First-principles data

compound  space group  case  functional  remark  conduction-band effective mass [m0]
GeGaBiSe  P3m1  -  BEEF-vdW  -  0.20
triclinic C₂₀H₂₄N₄O₁₀  P1̄  at 1.5 GPa  HSE06+D3  -  4.61
monoclinic MgCa₅Te₅S  Cm  -  r²SCAN  doubtful  0.39
TiSn3S7Se  R3m  -  WC  -  0.65
rhombohedral YMg₂SbO₆  R3  +2.4% shear strain between [0001] and [1-100]  HSEsol  -  0.42
monoclinic C₁₂H₈AgN₅O₃  C2  -  rVV10  doubtful  2.65
rhombohedral InCd₂SbO₆  R3  +2.25% uniaxial strain along [0001], other dimensions held  HSE  -  0.20
cubic strontium hafnium titanium oxide Sr₂HfTiO₆  Fm3̄m  at 10 GPa  r²SCAN  -  0.62
MgO  Pm-3m  at 16 GPa  LMBJ  -  0.39
triclinic C₁₂H₄N₂Te₂  P1̄  -  SG4  -  2.12
monoclinic HfRb₂Cl₄Br₂  C2/m  on the lattice of Cs2HfCl4Br2  HSE  doubtful  1.96
K2SnBr6  Fm-3m  on the lattice of K2SnCl6  SCAN  -  0.24
orthorhombic GaSCl  Amm2  -  SCAN+rVV10  -  0.31
orthorhombic magnesium molybdenum tungsten nitride Mg₄Mo₃WN₈  Imm2  -3% biaxial strain in the (001) plane  GGA-PBEsol  -  0.56
trigonal cesium rubidium tin fluoride CsRbSnF₆  P312  -  TASK  -  1.10
rhombohedral ZnPb₄S₂Se₃  R3̄m  -  HSE  -  0.23
tetragonal tin lead oxide Sn₃Pb₅O₈  I4mm  -  PBEsol+D3(BJ)  -  0.33
cubic rubidium calcium hydride RbCaH₃  Pm3̄m  -  r²SCAN  -  0.51
monoclinic C₂N₂O₆Se₂  C2/c  -  rVV10  -  0.83
ilmenite-type MgGeO3  R-3  -1% uniaxial strain along [1-100]  AM05  -  0.33
Cs4RbAuO2Se  P4/mmm  -  GGA-PBEsol  doubtful  0.54
monoclinic Sn₂H₂Cl₄  P2₁/c  at 2 GPa  TM  -  1.23
triclinic tetrathiafulvalene (C₆H₄S₄)  -  at 1.5 GPa  r2SCAN+D3(BJ)  doubtful  2.47
C6H5N3OS  P21  at 6 GPa  rVV10  doubtful  6.15